cleavage of adsorbed SiHOC(CF3)(CHC(CF3)(O)) into surface-bound hexafluoroacetylacetonate and SiH on the (0001) face of ruthenium, hfac: hexafluoroacetylacetonate by harmonic transition-state theory on optB88-vdW//rev-vdW-DF2 (remark: the same calculation in rev-vdW-DF2 missed its lab check on barriers) → log10 of the forward rate coefficient in s⁻¹ at 200 °C 9.3, log10 of the forward rate coefficient in s⁻¹ at 300 °C 9.9, log10 of the forward rate coefficient in s⁻¹ at 400 °C 10.3, log10 of the reverse rate coefficient in s⁻¹ per surface site at 300 °C, for unit coverages of the reacting species 9.0
the gas-phase dissociative ionization e⁻ + dmbd → CH3C(CH2)C(CH2)2 + H⁺ + 2 e⁻, parent molecule: 2,3-dimethyl-1,3-butadiene by CCSD(T)//ωB97X-D3(BJ) → thermodynamic energy threshold E_thr at 0 K 17.46 eV
gas-phase reaction WCl4 → WCl3 + Cl by a collision-limit estimate on ωB97M-V//PBE0-D3(BJ) (remark: not checked against measurements) → log10(k∞,max/s⁻¹) at 200 °C -23.1, log10(k∞,max/s⁻¹) at 300 °C -16.1, log10(k∞,max/s⁻¹) at 400 °C -11.1
amorphous Si3N4 (NH2: 4.3 nm⁻², NH: 4.3 nm⁻²), C atom (bonded to H and 2 C; one of 4 alike) of intact adsorbed MgCp2, 0.86 nm⁻² coverage by HSE06 ΔSCF on r2SCAN+rVV10 geometries (remark: not checked against measurements; one small patch, and a learned potential made the glass; the surface is metastable, as it has a lower form; partly dissociated, with a bond stretched by over 18%) → C 1s core-level shift with respect to C bound to H, 2 C and Mg in gas-phase magnesocene -2.76 eV
MoRh2O6 (P42/mnm, no. 136), r²SCAN geometry by r2SCAN + Boltzmann transport with a constant mean free path (remark: not checked against measurements; it has a gap, or nearly one, in some functional, so may be no metal) → three-axis-averaged transverse orbital Δρ/ρ(0) at Bℓ = 100 T nm (ℓ the mean free path) 0.77 %, three-axis-averaged transverse orbital Δρ/ρ(0) at Bℓ = 1000 T nm (ℓ the mean free path) 46 %, orbital Δρ∥/ρ0 averaged over three axes at Bℓ = 100 T·nm 0.13 %, orbital Δρ∥/ρ0 averaged over three axes at Bℓ = 1000 T·nm 4.8 %
O vacancy near the interface of amorphous Al2O3 on bixbyite In2O3(001), 7.3 Å into the bixbyite In2O3 from interface 1, at a site bonded to 4 In by DFT-r2SCAN (remark: one site in one model; not converged with the cell's size; the same calculation in HSE06 missed its lab check) → U_eff = E(q+1) + E(q−1) − 2E(q) at q = +1 0.05 eV
fluorinated monoclinic HfO2(-111), with 18.3 F per nm², one impact of a neutral 25 eV Ar atom, incident along the normal, aimed at a point 0.1 Å from the highest atom, which is F, on a line that passes 0.08 Å from F 1.8 Å above the top and 0.69 Å from Hf at the top, slab at 0 K by r2SCAN molecular dynamics (remark: not checked against measurements; one trajectory, not a mean) → number of the slab's bonds left broken (between the atoms that remain, after relaxing) 11, number of new bonds in the slab (between the atoms that remain, after relaxing) 5
gas-phase ion-pair formation e⁻ + Mg(OH)(OMe) → Mg(OH)⁺ + OCH3⁻ + e⁻ by B2GP-PLYP-D3(BJ)//ωB97X-D3(BJ) (remark: not checked against measurements) → thermodynamic energy threshold E_thr at 0 K 10.01 eV
reaction Ir(C2H4)2Cp(g) + 19/2 H2(g) → Ir(s) + C2H4(g) + 7 CH4(g) by RPBE//rev-vdW-DF2 (remark: this method missed its lab check, putting depositions too far uphill) → ΔE_elec of reaction -9.26 eV, ΔG_rxn (200 °C, each gas at 1 bar) -6.93 eV, ΔG_rxn (300 °C, each gas at 1 bar) -6.73 eV, ΔG_rxn (400 °C, each gas at 1 bar) -6.50 eV
gas-phase reaction TiCp2(NMe2)2 → TiCp2H(NMe2) + MeN=CH2 by ωB97M-V//PBE0-D3(BJ) (remark: not checked against measurements) → HTS − H_reactants at 298 K, single step 208.3 kJ/mol, single-step Gibbs free energy barrier at 298 K and 1 bar 213 kJ/mol, single-step Gibbs free energy barrier at 500 K and 1 bar 217 kJ/mol, single-step Gibbs free energy barrier at 700 K and 1 bar 220 kJ/mol
amorphous In-Zn oxide (In:Zn = 1:1), O atom (bonded to 3 In and 1 Zn; 2.74 Å from the defect) at an O vacancy (charge 0; the missing O was bonded to 2 In and 1 Zn; nearest metals In at 1.7 Å, Zn at 1.7 Å, In at 1.8 Å, Zn at 3.4 Å and Zn at 3.5 Å) by DFT-r2SCAN (remark: not checked against measurements; a learned potential made the glass; with the core hole its sign may differ) → initial-state contribution to the O 1s binding energy shift from the average over O atoms in the defect-free film 0.20 eV, initial-state O 1s core-level binding energy shift relative to the same atom in the defect-free structure 0.18 eV
hexagonal gallium(III) nitride, N_i center, spin magnetic moments of 1 and 2 μB in charge states +2 and +1, respectively by r2SCAN + one-dimensional multiphonon theory with HSE06 coupling (remark: one charge would lose its carrier to a band; such values missed their lab check badly, and real capture can be far faster) → direct MPE hole capture cross section at 300 K (initial charge +1) 1.7e-22 cm²
bare α-Al2O3(0001), Ge atom (in Cl3Ge; bonded to 3 Cl, and to O of the surface) of reacted GeCl4 (split into Cl3Ge (on Al and O) and Cl (on Al)), coverage 0.73 per nm² by r2SCAN ΔSCF on r2SCAN+rVV10 geometries (remark: not checked against measurements; a 3p hole stands in for the 3d one; other products may be lower; less sure, as electrons probably drifted into a level that the hole pulls down) → shift in Ge 3d5/2 core ionisation energy relative to germanium attached to 4 Cl in GeCl4 gas -1.31 eV, screening contribution to the Ge 3d5/2 binding energy shift with respect to Ge bound to 4 Cl atoms in gaseous GeCl4 -1.05 eV
Sc/W co-substituted Pca2₁ Hf0.5Zr0.5O2 (Sc on 6.25% of cation sites, W on 3.12% of cation sites), zero stress, single Zr15Hf14Sc2WO64 SQS, single domain, axis 1 ∥ long axis, axis 3 ∥ P (fluorite reference) by DFT-PBEsol (remark: not checked against measurements) → elastic constant C11 356 GPa, elastic constant C22 377 GPa, elastic constant C33 367 GPa, elastic constant C23 124 GPa, elastic constant C13 106 GPa, elastic constant C12 139 GPa
α-quartz SiO2 (P3221), N on O's site next to P on Si's site, charge 0, atom: P with 1 N at 1.52 Å and 3 O at 1.57 to 1.58 Å, part of the defect by DFT-r2SCAN → ground-state Bader charge of P 3.70 e
Be/Zr co-substituted wurtzite AlN with cation-site fractions of 8.33% Be and 8.33% Zr, fully relaxed, single Al40Be4Zr4N48 SQS, single domain by DFT-r2SCAN (remark: not checked against measurements) → elastic constant C11 363 GPa, elastic constant C12 138 GPa, elastic constant C13 117 GPa, elastic constant C33 310 GPa, elastic constant C44 110 GPa